Calculated properties

DFT-r2SCAN run on calcium lanthanum sulfide (CaLa2S4) (I-42d, no. 122) finished: theoretical band gap = 2.54 eV [experiment: CaLa2S4 (Th3P4 type, I-43d): band gap 2.7 eV (powder)]
DFT-PBE run on Sn2GeSeTe2 (P3m1), +1.5% shear strain between [1-100] and [0001] finished: theoretical smallest direct gap = 0.241 eV
SevenNet-0 (machine-learned potential) run on YLa5O9 (R3, no. 146) finished: elastic constant C44 = 47.80 GPa, Poisson's ratio (Hill average) = 0.384, longitudinal speed of sound in a polycrystal = 4.836 km/s, transverse speed of sound in a polycrystal = 2.098 km/s, elastic Debye temperature = 279.1 K
DFT-PBEsol run on MoWS2Te2, nanosheet finished: electron effective mass = 0.49 m_e
rigid-ion Morse (force field) run on Ba2ZrTiO6 (Fm-3m), +0.5% biaxial strain in the (001) plane finished: energy relative to the unstrained cell = 0.569 meV/atom, mean in-plane stress, positive in tension = 1.318 GPa
DFT-PBE run on Cu5In3O4 (Cm, no. 8) (remark: doubtful) finished: density of states within about 0.4 eV of the Fermi level = 0.204 states/eV per atom
HSE06@PBE run on Mg4CdO5 (Immm) finished: theoretical band gap = 3.86 eV
DFT-PBE run on AuSbS2 (C2/m), at 1 GPa finished: density of states at the Fermi level = 0.225 states/eV per atom
DFT-r2SCAN run on Pb2ZrCrO6 (Pmm2) finished: magnetic moment = 0.00 μB/atom
DFT-PBEsol run on TaSiC2 (R3m) finished: formation energy = 0.10 eV/atom
PBE+U run on VAg5F8 (C2, no. 5) finished: lattice constant a = 10.12 Å, lattice constant b = 7.406 Å, lattice constant c = 6.961 Å, β of the conventional cell = 117.6 °
DFT-PBE run on Al8CuRh2Ti (Cmmm, no. 65) finished: lattice constant a = 5.462 Å, lattice constant b = 8.874 Å, lattice constant c = 8.816 Å, density = 4.143 g/cm³, mean distance to the nearest neighbour = 2.589 Å, shortest distance from Rh to its first shell of neighbours = 2.572 Å